Computed values

ordered GeS$_{0.25}$Se$_{0.5}$Te$_{0.25}$ [#6], ordering with Pm symmetry, 67% of pairs unlike
functional: DFT-LDA
remark: doubtful: it includes the strain energy of another functional's geometry
total energy with respect to the Pm configuration with 44% unlike-atom pairs: -0.767 meV per atom

In2PAs [Pm], Pm order with 56% unlike pairs
functional: PET-OMAD-S (machine-learned potential)
total energy with respect to the Pm configuration with 44% unlike-atom pairs: -1.938 meV per atom